Calculated properties

We ran r2SCAN on layered hexagonal (held flat) AlN with La on 8.33% of the cation sites, with the dopants filling whole columns along c (stress-free, Al44La4N48 cell) (remark: not checked against measurements) and found that its relative energy with respect to the wurtzite phase is 306.8 meV per formula unit.
When a Cl atom (bonded to Ta; one of 5 alike) of intact adsorbed TaCl5 on dehydrated amorphous SiO<sub>2</sub> surface exposing strained silicon atoms and bearing 1.4 free OH groups per square nanometer (areal coverage of 0.69 per square nanometer) is calculated with HSE06 ΔSCF on r²SCAN+rVV10 geometries (remark: its lab check passed, but had no case like this; one small patch, and a learned potential made the glass; the surface is metastable, as it has a lower form; at best metastable, as a reacted form is lower; a bond of the surface opens), the Cl 2p3/2 core-level binding energy (CLBE, from the surface's pre-adsorption vacuum level, aligned to one measured peak) is 203.18 eV.
When a surface Mo atom (bonded to 10 Mo, and to 2 C and W of the adsorbate; 0.1 Å above the adsorbate-free surface's top heavy atom) beside intact adsorbed W(CO)6 on clean Mo(110) surface (areal coverage of 0.89 per square nanometer) is calculated with PBEsol ΔSCF on r²SCAN+rVV10 geometries (remark: its lab check passed, but had no case like this; partly dissociated, with a bond stretched by over 18%), the Mo 3d5/2 binding energy (referenced to the Fermi level, calibrated to one measured line) is 227.88 eV and the XPS chemical shift of Mo 3d5/2 from the substrate component is -0.02 eV.
When a Ga atom (bonded to 4 O; 2.66 Å from the defect) at an O vacancy holding two H (charge 0; as two H on metals; the missing O was bonded to 2 In, 1 Ga and 1 Zn; nearest metals Ga at 1.7 Å, Zn at 2.1 Å, In at 2.5 Å, In at 2.8 Å and Ga at 2.9 Å) in InGaZnO<sub>4</sub> in a low-density amorphous state at 5.53 g/cm³ is calculated with r2SCAN (remark: not checked against measurements; a learned potential made the glass; with the core hole its sign may differ), the initial-state Ga 1s core-level binding energy shift relative to the Ga average in the defect-free film is 0.01 eV and the initial-state gallium 1s core-electron binding energy minus that of the same atom without the defect is -0.21 eV.
We ran r²SCAN molecular dynamics on the recoil ejection of NH from the surface of (0001) surface of β-Si<sub>3</sub>N<sub>4</sub> bearing 6.0 OH and 6.0 NH per nm² (T = 0 K, supercell area 1.50 nm², one trajectory following a 11.47 eV outward normal recoil of the whole NH species, with its N atom 1.35 Å deeper than the topmost atom and 2 N–Si bonds to the surface) and found that its z(4.56 fs) − z(0) for NH is 0.54 Å, its z(9.79 fs) − z(0) for NH is 1.06 Å, its z(16.07 fs) − z(0) for NH is 1.56 Å, its z(22.98 fs) − z(0) for NH is 2.01 Å, its z(33.28 fs) − z(0) for NH is 2.53 Å and its z(45.3 fs) − z(0) for NH is 3.02 Å.
We ran rev-vdW-DF2 on RhF adsorbed on the Rh (111) facet (remark: this method missed its lab check) and found that its formation energy relative to Rh(s), HF(g) and H<sub>2</sub>(g) is 1.03 eV.
When boron substituted for one silicon atom 1.4 Å beneath the silicon-terminated (011) surface of RhSi with the MnP-type structure (b < a < c setting) is calculated with r²SCAN+rVV10 on rescaled rev-vdW-DF2 geometries (remark: the same calculation in rev-vdW-DF2 missed its lab check on pure metals), the formation energy of substitutional B at the Si site relative to BH<sub>3</sub>(g) − 3/2 H<sub>2</sub>(g) and Si(s) is 0.80 eV and the segregation energy relative to the equivalent site 4.2 Å below the surface (negative if this site is favored) is -0.14 eV.
We ran HSE06 on Ca on Dy's site in Dy2O3 (Ia-3) (on the 8a site with 6 O neighbours at a mean 2.28 Å) (remark: a lower state may be missing; a further charge may be stable; not checked against measurements) and found that its q<sub>min</sub> (lowest stable charge state) is -1 e.
When copper in an interstitial position in m-hafnium oxide (charge +2, spin 1/2, about Ci symmetry, nucleus: Cu with 4 O at 1.90 to 1.91 Å and 2 Hf at 2.55 Å, part of the defect and with the most spin) is calculated with PBEsol on HSE06 geometries, the atomic spin population (Voronoi partitioning) is 0.510 electrons.
We ran r²SCAN+rVV10//rev-vdW-DF2 on the reaction Ti(CH3)Cl3(g) + 5/2 [AlCl3]2(g) + 15/2 H2(g) → Al3Ti(s) + Al(CH3)Cl2(g) + AlCl(g) + 15 HCl(g) (remark: this method missed its lab check, putting depositions too far uphill) and found that its electronic energy of reaction is 19.82 eV, its Gibbs reaction energy at 200 °C, all gases at 1 bar each is 15.42 eV, its Gibbs reaction energy at 300 °C, all gases at 1 bar each is 14.52 eV and its Gibbs reaction energy at 400 °C, all gases at 1 bar each is 13.64 eV.
We ran rev-vdW-DF2//r²SCAN+rVV10 on the reaction MoF6 → MoF5* + F* at a full inhibitor layer of pyridine (bound by pyridine → C5H4N* + ½ H2; 4.7 per nm²) on clean W(110) surface (1.48 nm² periodic slab model) (remark: not checked against measurements; other bonds change too; the inhibitors move aside, over an unknown barrier) and found that its reaction energy to the adsorbed products, relative to the separated reactants is -0.61 eV.
When epitaxial Mo strained to the in-plane lattice of Ir(111) is calculated with PBEsol (remark: the same calculation in r2SCAN+rVV10 missed its lab check on wetting), the layer 1 addition energy per atom, relative to the equilibrium bulk metal (negative: wets) is -0.01 eV, the formation energy per atom of monolayer 2 relative to the unstrained bulk metal is 0.30 eV, the formation energy per atom of monolayer 3 relative to the unstrained bulk metal is 0.37 eV, the γ(1 ML/substrate) − γ(bare substrate), with μ<sub>metal</sub> = E<sub>bulk</sub> is -0.02 J/m2, the monolayer binding energy per adatom, relative to atoms in vacuum, for the first ML (> 0 if bound) is 7.13 eV and the energy per atom to bury the first monolayer beneath the top substrate layer is -0.87 eV.
When an O atom (bonded to 1 In and 2 Ga; 2.07 Å from the defect) at interstitial H (charge +1; as a hydroxyl; nearest metals Ga at 2.4 Å, In at 2.4 Å, Zn at 2.5 Å, Ga at 2.6 Å and Ga at 2.9 Å) in amorphous multicomponent oxide with In, Ga and Zn cations in a mole ratio of 2:3:1 is calculated with HSE06 on r²SCAN geometries (remark: such values missed their lab check; a learned potential made the glass), the C_Q(¹⁷O) is 4.96 MHz.
When gaseous TiCl3(OEt) (name: trichloro(ethoxo)titanium) is calculated with PBE0-D3(BJ)//ωB97X-D3(BJ) (remark: not checked against measurements), the IE_v is 10.69 eV, the EA_v is 1.44 eV, the adiabatic electron affinity E<sub>ea</sub> is 2.13 eV and the VDE (anion) is 2.72 eV.
We ran r²SCAN-D4//PBE0-D3(BJ) on the gas-phase reaction ZnCl(NMe2) → ZnCl + NMe2 (remark: not checked against measurements) and found that its bond dissociation enthalpy (BDE) at 298 K is 254.6 kJ mol⁻¹.
When the product complex of the gas-phase protolysis Ru(C2H5)Cp(CO)2 + HI → Ru(C2H5)I(CO)2 + CpH (total electron spin 0) is calculated with PW6B95-D3(BJ)//ωB97X-D3(BJ) (remark: not checked against measurements), the relative enthalpy at 298 K (vs. separated reactants) is 8.7 kJ mol⁻¹.